Simulation summary

According to r2SCAN+rVV10, an isolated slab with 5 metal-atom layers built from bulk ferroelectric Pca21 ZrO<sub>2</sub> in the (111) orientation (polar axis c, 1×2 cell, with 1 × (F⁻ added on the positive face and O replaced by F on the negative face) per 92 Å² cell) (remark: not checked against measurements) has a mean cation–O bond length for 4-coordinate O on the negatively polarized surface of 2.20 Å and a Bader charge averaged over O atoms bound to 4 cations on the face with negative polarization charge of -1.34 e.
At the r2SCAN+rVV10 level, the reaction Ru(tmm)(CO)3 → Ru(tmm)(CO)2* + CO (Ru(tmm)(CO)3 = tricarbonyl(trimethylenemethane)ruthenium) at a full inhibitor layer of CF3COOH (bound by CF3COOH + NH2* → C2O2F3* + NH3; 3.4 per nm²) on amorphous Si<sub>3</sub>N<sub>4</sub> surface with 4.3 NH<sub>2</sub> nm⁻² and 4.3 NH nm⁻² (1.16 nm² cell) (remark: one patch of a glass that a learned potential made; the slab has a lower form) shows a TS bond length of the reacting Ru–N pair of 2.88 Å and a TS bond length of the reacting Ru–C pair of 2.91 Å.
At the rev-vdW-DF2 level, the reaction MoCp(CO)2* → MoCp(CO)* + CO* on Mo(321) (remark: this method missed its lab check; the saddle has no imaginary mode on a rigid slab) shows an E<sub>a</sub> from the adsorbed reactant of 0.22 eV.
According to r2SCAN + Boltzmann transport, B2 MgAg (remark: this method missed its lab check) has an electron mean free path λ at 295 K, from the ρλ product and the phonon-limited resistivity of 25.2 nm and a current-weighted electron MFP at 295 K of 26.5 nm.
According to PBEsol on HSE06 geometries, a substitutional Cl impurity at the C site in 3C-silicon carbide (space group F-43m) (3C polytype, charge +2, spin 1/2, about Td symmetry, nucleus: Cl with 4 Si at 2.30 to 2.31 Å, part of the defect, 2.3 Å from the atom with the most spin) (remark: the cell is far too small for this state; the isotropic part lacks core polarization; in a test radical the isotropic part was over 25% off the all-electron value) has a ³⁵Cl isotropic HFCC of 86.2 MHz and an anisotropic ³⁵Cl hyperfine parameter b (A∥ = a + 2b) of 0.00 MHz.
At the PBEsol ΔSCF on HSE06 geometries level, an O atom (bonded to 3 Hf at 2.04 to 2.15 Å; 4.3 Å into the amorphous HfO2 from the interface) in a stack of amorphous In<sub>3</sub>GaZn<sub>2</sub>O<sub>8</sub> capped with amorphous HfO<sub>2</sub> (remark: atoms' shifts narrowly missed their lab check; one small model of the interface; includes this model's interface dipole) shows a ΔE<sub>B</sub>(O 1s) referenced to the average line position inside the a-In<sub>3</sub>GaZn<sub>2</sub>O<sub>8</sub> layer of -0.05 eV, an initial-state O 1s CLS (vs. a-In<sub>3</sub>GaZn<sub>2</sub>O<sub>8</sub> interior average) of -0.33 eV and a core-hole screening contribution to the O 1s shift with respect to the average line in the interior of the amorphous In<sub>3</sub>GaZn<sub>2</sub>O<sub>8</sub> of 0.28 eV.
According to r2SCAN + Boltzmann transport with a constant relaxation time, antiperovskite Sc<sub>3</sub>InC (space group Pm-3m) (r2SCAN structure) (remark: this method missed its lab check on Hall coefficients for a constant mean free path; its Fermi surface is small, so slight doping could change this greatly) has a low-field Hall coefficient R<sub>0</sub> at T = 295 K of -164 ×10⁻¹⁰ m³/C.
At the r2SCAN+rVV10 level, the reaction PH3(g) + H* → PH2* + H2(g) (exchange with a surface group; the two bonds swap partners) at a surface Ge atom on hydrogen-covered germanium (001) 2×1 surface (2.56 nm² cell) (remark: not checked against measurements) shows an adsorption energy before reaction, E(adsorbed) − E(separated) of -0.23 eV, a ΔE<sub>rxn</sub> from the separated reactants to the separated products of -0.32 eV, an energy change from separated reactants to products still adsorbed on the surface of -0.34 eV and a desorption energy of the gas-phase product of 0.02 eV.